First-principles data

Crystal  Symmetry  Functional  Tuned share of exact exchange at short range [%]  Spread of the Wannier function that it's tuned on [Å²]
monoclinic mercurous tungstate (Hg₂WO₄)  P2/c, #13  an optimally tuned hybrid (PBE-based)  43.3  2.61
CsHgBO3  P213  an optimally tuned hybrid (PBE-based)  26.6  0.93
tetragonal Ba₆CdSn₃Nb₂O₁₈  I4/m, #87  an optimally tuned hybrid (PBE-based)  24.3  1.39
InSeI  R3m  an optimally tuned hybrid (PBE-based)  43.5  2.37
LiBiOI2  P4/nmm  an optimally tuned hybrid (PBE-based)  34.6  3.21
MgZnSi₂O₆ orthopyroxene  -  an optimally tuned hybrid (PBE-based)  35.7  0.84
Na2TeO3  P21/c  an optimally tuned hybrid (PBE-based)  28.0  0.95
Rb2Cd2Si2O7  P-31m  an optimally tuned hybrid (PBE-based)  30.5  0.87
tetragonal Li₃AgCr₂O₈ (lithium silver chromium oxide)  P-4, #81  an optimally tuned hybrid (PBE-based)  38.5  0.82
elpasolite CLLC  -  an optimally tuned hybrid (PBE-based)  46.2  1.69
Cs4Br3Cl9  Pm  an optimally tuned hybrid (PBE-based)  41.2  6.30
orthorhombic CsCuZrS₃ (cesium copper zirconium sulfide)  Cmcm, #63  an optimally tuned hybrid (PBE-based)  21.8  0.74
PbCl2  Fm-3m  an optimally tuned hybrid (PBE-based)  35.7  2.82
monoclinic SrBiAlO₄ (strontium bismuth aluminum oxide)  Cm, #8  an optimally tuned hybrid (PBE-based)  25.3  1.26
tetragonal InAlO₂ (indium aluminum oxide)  I-42d, #122  an optimally tuned hybrid (PBE-based)  42.1  2.57
rhombohedral SrPbS₂ (strontium lead sulfide)  R-3m, #166  an optimally tuned hybrid (PBE-based)  26.0  3.24
rhombohedral SnGeO₃  R-3, #148  an optimally tuned hybrid (PBE-based)  41.2  2.04
monoclinic HgZn₃Ge₂S₈  C2, #5  an optimally tuned hybrid (PBE-based)  30.2  1.94
Na4HgAs2  R-3m  an optimally tuned hybrid (PBE-based)  29.8  3.41
triclinic SrTiCl₆ (strontium titanium chloride)  P1, #1  an optimally tuned hybrid (PBE-based)  39.4  1.41
LiBeSb  P63mc  an optimally tuned hybrid (PBE-based)  24.6  4.02
orthorhombic LuGaGeO₅  Pbam, #55  an optimally tuned hybrid (PBE-based)  27.4  1.10
monoclinic Rb₄Na₂Zn₂O₅ (rubidium sodium zinc oxide)  C2/m, #12  an optimally tuned hybrid (PBE-based)  26.3  1.43
trigonal CTGS (Ca₃Ga₃TaSi₂O₁₄)  P321, #150  an optimally tuned hybrid (PBE-based)  34.4  0.97
orthorhombic gallium(III) selenide (Ga₂Se₃)  C222₁, #20  an optimally tuned hybrid (PBE-based)  32.6  2.31
rhombohedral potassium hexafluoroiodate (KIF₆)  R-3, #148  an optimally tuned hybrid (PBE-based)  46.0  4.37
cubic Rb₂NaScI₆ (rubidium sodium scandium iodide)  Fm-3m, #225  an optimally tuned hybrid (PBE-based)  48.8  2.42
HfNF  P21/c  an optimally tuned hybrid (PBE-based)  20.1  1.77
orthorhombic K₂BeZnAs₂ (potassium beryllium zinc arsenide)  Pmmn, #59  an optimally tuned hybrid (PBE-based)  30.4  3.63
vacancy-ordered double perovskite cesium zirconium chloride  -  an optimally tuned hybrid (PBE-based)  43.3  1.74
monoclinic CdSbO₂Br  P2₁/m, #11  an optimally tuned hybrid (PBE-based)  37.7  1.79
rhombohedral strontium plumbate (SrPbO₃)  R3c, #161  an optimally tuned hybrid (PBE-based)  18.4  1.19